* frohbergite (iron ditelluride), neutral missing iron atom (v_Fe), 24-atom simulation cell, Fe-rich chemical potentials: PBE defect formation energy 1.19 eV
* Ta3V3B4 [P2/m], neutral missing tantalum atom (Va_Ta) (12-fold site), 30-atom supercell, elemental reference states: r2SCAN defect formation energy 3.59 eV
* trigonal tellurium, neutral monovacancy (v_Te), 27-atom supercell, elemental reference states: SevenNet-l3i5+D3(BJ) (machine-learned potential) (remark: doubtful: it relaxed to a cell whose proportions differ from the given one's by over 8%) defect formation energy 0.37 eV; vs experimental value: Te (P3121): vacancy formation energy 0.8 eV (single crystal, approximate, from quenched-in acceptor concentration attributed to vacancies, quenching)
* PbSn3O8 [Cmmm], neutral missing oxygen atom (v_O) (site 1 of 3), 24-atom supercell, elemental reference states: PBE+D3 (remark: doubtful: it includes the strain energy of another functional's geometry) defect formation energy 2.50 eV
* magnesium metagermanate [R32], neutral germanium antisite on the magnesium site (Ge_Mg), 40-atom supercell, elemental reference states: SevenNet-0 (machine-learned potential) defect formation energy 5.04 eV
* Ge5SiN8 [R-3m], neutral N vacancy (next to 4 Ge), 28-atom cell, from the pure elements: LDA (remark: doubtful: it includes the strain energy of another functional's geometry) defect formation energy 3.42 eV
* HfTaNbC3 [I4mm], neutral oxygen interstitial (O_i), 30-atom supercell, elemental reference states: r2SCAN defect formation energy 1.32 eV
* CsRbSnI6 [F-43m], neutral cesium antisite on the rubidium site (Cs_Rb), 36-atom supercell, elemental reference states: PBEsol defect formation energy -0.29 eV
* rhombohedral perovskite cesium germanium bromide, neutral missing bromine atom (v_Br), 35-atom supercell, elemental reference states: LDA (remark: doubtful: it includes the strain energy of another functional's geometry) defect formation energy 3.12 eV
* WMoN2 [P-6m2], neutral missing tungsten atom (v_W), 36-atom supercell, elemental reference states: PBEsol defect formation energy -1.40 eV
* NbWTe4 [P-6m2], neutral Te-on-Nb antisite, 24-atom cell, from the pure elements: PBE (remark: doubtful: it includes the strain energy of another functional's geometry) defect formation energy 3.29 eV
* boron carbide (B13C2), neutral missing boron atom (v_B) (next to 2 C), 30-atom simulation cell, C-rich chemical potentials: PBE defect formation energy 0.70 eV
* InTe [I4/mcm], neutral In-on-Te antisite, 32-atom cell, In-rich: LDA (remark: doubtful: it includes the strain energy of another functional's geometry) defect formation energy 0.92 eV
* Ge9Si [Cm], neutral missing germanium atom (v_Ge) (site 6 of 9), 30-atom simulation cell, Si-rich chemical potentials: LDA (remark: doubtful) defect formation energy 2.02 eV
* VWMoSi6 [Fmm2], neutral Si vacancy (next to 1 Mo, 5 Si, 3 V and 1 W), 27-atom cell, from the pure elements: PBE defect formation energy 2.95 eV
* MgCdTe2 [P3m1], neutral Mg-on-Cd antisite, 36-atom cell, from the pure elements: BLYP (remark: doubtful: it includes the strain energy of another functional's geometry) defect formation energy -1.29 eV